Calculated properties

We ran r2SCAN on a defect pair of a substitutional lutetium impurity at the hafnium site and copper in an interstitial position in monoclinic hafnium dioxide in P21/c, monoclinic (q = +2) and found that its q_Bader(O) for one atom 3.1 Å from the defect center (lower of 2 distinct values at this distance) is -1.36 e, its mean net Bader charge of 2 oxygen atoms located 3.1 Å from the center of the defect (algebraically higher of 2 site types there) is -1.17 e, its Bader effective charge of an individual Hf atom at a distance of 3.2 Å from the defect center is 2.61 e, its Bader effective charge of an individual O atom at a distance of 3.3 Å from the defect center is -1.36 e, its Bader effective charge of an individual O atom at a distance of 3.6 Å from the defect center is -1.36 e and its Bader effective charge of an individual O atom at a distance of 4.1 Å from the defect center is -1.34 e.